DFT results

Co2PtAl3 (P4/mmm), (110) surface, 7.9 Å film; r²SCAN (remark: doubtful: the reference from which the result counts may be unsound); surface energy γ 1.93 J/m2
rhombohedral CuRh3 (11-20) (R-3m), 13.3 Å film; BEEF-vdW (remark: doubtful: it includes the strain energy of another functional's geometry); surface energy γ 2.19 J/m2
Zr4Zn3Al (P4/mmm), (110) surface, 10.8 Å film; r2SCAN+SOC (remark: doubtful: it includes the strain energy of another functional's geometry); surface energy γ 1.73 J/m2
monoclinic Sn3HgSbAs (0 1 0) (P2_1/m), 8.2 Å film; r²SCAN; surface energy γ 0.34 J/m2
monoclinic AlPt5 (1 1 0) (C2/m), 10.9 Å film; HSE06 (remark: doubtful: it includes the strain energy of another functional's geometry); surface energy γ 1.91 J/m2
tetragonal Cu2Pd5Ti (1 0 0) (I4/mmm), 9.8 Å film; HSE12 (remark: doubtful: it includes the strain energy of another functional's geometry); surface energy γ 1.63 J/m2
hexagonal CuScGe (10-10) (P-62m), 22.3 Å film; HSE06 (remark: doubtful: it includes the strain energy of another functional's geometry); surface energy γ 1.77 J/m2
monoclinic Ag2Ca3Ba2 (1 1 0) (C2/m), 4.2 Å film; r²SCAN; surface energy γ 0.52 J/m2
BaPtGa2 (R-3m), (11-20) surface, 6.4 Å film; SevenNet-l3i5 (machine-learned potential); surface energy γ 0.69 J/m2
orthorhombic TaTi2Ge6 (0 0 1) (C222), 20.2 Å film; rev-vdW-DF2 (remark: doubtful: it includes the strain energy of another functional's geometry); surface energy γ 1.70 J/m2
ScHfNi (Pnma), (001) surface, 15.3 Å film; HSE06 (remark: doubtful: it includes the strain energy of another functional's geometry); surface energy γ 1.86 J/m2
cubic ordered CoGa0.5Al0.5 (1 1 0) (Fm-3m), 8.0 Å film; PBEsol; surface energy γ 2.10 J/m2
rhombohedral BiY4Mg3 (10-10) (R-3m), 7.7 Å film; PBEsol; surface energy γ 1.07 J/m2
MnP-type WP (0 1 0) (Pnma), 6.5 Å film; PET-OMat-S (machine-learned potential); surface energy γ 1.88 J/m2
tetragonal AgCsCl2 (1 0 0), 9.9 Å film; PBEsol; surface energy γ 0.19 J/m2
B2 AlPt (1 1 0) (Pm-3m), 8.6 Å film; vdW-DF-cx (remark: doubtful: it includes the strain energy of another functional's geometry); surface energy γ 1.33 J/m2
trigonal Ir2YO6 (11-20) (P-31m), 7.8 Å film; LDA (remark: not the ground state; doubtful: it includes the strain energy of another functional's geometry); surface energy γ 1.77 J/m2
trigonal Fe4NbTi (10-10) (P-3m1), 4.0 Å film; SevenNet-0 (machine-learned potential); surface energy γ 2.17 J/m2
hexagonal CrHf2B6 (10-10) (P6/mmm), 18.4 Å film; HSE06 (remark: doubtful: it includes the strain energy of another functional's geometry); surface energy γ 3.31 J/m2
orthorhombic Nb3B4 (0 1 0) (Immm), 8.2 Å film; r2SCAN+rVV10; surface energy γ 4.15 J/m2
TiRuCoAl (F-43m), (110) surface, 8.3 Å film; PBEsol; surface energy γ 2.72 J/m2
trigonal Mo3TaTi2 (11-20) (P3m1), 4.5 Å film; r²SCAN; surface energy γ 2.60 J/m2
tetragonal GaZnPdRh (1 1 0) (P4mm), 8.6 Å film; HSE06 (remark: doubtful: it includes the strain energy of another functional's geometry); surface energy γ 1.38 J/m2
tetragonal GaAgBaGe2 (1 0 0) (I-4m2), 9.2 Å film; TM (remark: doubtful: it includes the strain energy of another functional's geometry); surface energy γ 0.82 J/m2